Calculated properties

Crystal, Space group, Theory, Result
Na2Mn2(C2O4)(SO3)2·2H2O, C2/c, r2SCAN+U+rVV10, mean Na Bader volume 9.1 Å³; mean Mn Bader volume 10.4 Å³; mean H Bader volume 1.8 Å³; mean C Bader volume 5.4 Å³; mean S Bader volume 11.1 Å³; mean O Bader volume 16.1 Å³
C14H16NiO2P2Se4, P-1, r2SCAN+rVV10, mean Ni Bader volume 15.3 Å³; mean H Bader volume 6.5 Å³; mean C Bader volume 11.1 Å³; mean P Bader volume 9.5 Å³; mean O Bader volume 15.3 Å³; mean Se Bader volume 33.6 Å³
CoGa2LaRh, P2_1/m, r2SCAN, mean La Bader volume 20.9 Å³; mean Co Bader volume 16.6 Å³; mean Rh Bader volume 19.8 Å³; mean Ga Bader volume 16.4 Å³
Co2CsO18P6, C2/m, r2SCAN+U, mean Cs Bader volume 40.7 Å³; mean Co Bader volume 8.2 Å³; mean P Bader volume 2.9 Å³; mean O Bader volume 16.4 Å³
As2CuLa, P4/nmm, r2SCAN, mean La Bader volume 21.4 Å³; mean Cu Bader volume 13.2 Å³; mean As Bader volume 24.5 Å³
Ag2CsF7Hg2, I4/mmm, r2SCAN, mean Cs Bader volume 34.9 Å³; mean Ag Bader volume 18.8 Å³; mean Hg Bader volume 18.0 Å³; mean F Bader volume 14.8 Å³
AuS3SrY, Cmcm, r2SCAN, mean Sr Bader volume 18.9 Å³; mean Y Bader volume 14.3 Å³; mean Au Bader volume 22.0 Å³; mean S Bader volume 27.4 Å³
B4IrSc, Pbam, r2SCAN, mean Sc Bader volume 9.5 Å³; mean Ir Bader volume 15.8 Å³; mean B Bader volume 8.0 Å³
Mo8Ta3, C2/m, r2SCAN, mean Ta Bader volume 15.2 Å³; mean Mo Bader volume 16.6 Å³
NaCr2ThO8, I-4m2, r2SCAN+U, mean Na Bader volume 8.0 Å³; mean Cr Bader volume 7.3 Å³; mean Th Bader volume 17.2 Å³; mean O Bader volume 15.8 Å³
Na2AuSbCl6, P1, r2SCAN+rVV10, mean Na Bader volume 9.4 Å³; mean Au Bader volume 28.9 Å³; mean Sb Bader volume 19.1 Å³; mean Cl Bader volume 32.4 Å³
FrH2O2P, Pnma, r2SCAN, mean Fr Bader volume 42.6 Å³; mean H Bader volume 12.8 Å³; mean P Bader volume 5.2 Å³; mean O Bader volume 21.4 Å³
CuZnGe2O6, C2/c, r2SCAN+U, mean Cu Bader volume 9.0 Å³; mean Zn Bader volume 9.5 Å³; mean Ge Bader volume 7.8 Å³; mean O Bader volume 13.2 Å³
InRh4VZn2, P4/mmm, r2SCAN, mean V Bader volume 9.3 Å³; mean Rh Bader volume 16.9 Å³; mean Zn Bader volume 10.9 Å³; mean In Bader volume 14.0 Å³
C7H8ClNO6, P-1, r2SCAN+rVV10, mean C Bader volume 9.6 Å³; mean H Bader volume 4.0 Å³; mean O Bader volume 16.2 Å³; mean N Bader volume 11.9 Å³; mean Cl Bader volume 5.3 Å³
AtNpO, P4/nmm, r2SCAN+rVV10, mean Np Bader volume 20.3 Å³; mean O Bader volume 12.0 Å³; mean At Bader volume 46.1 Å³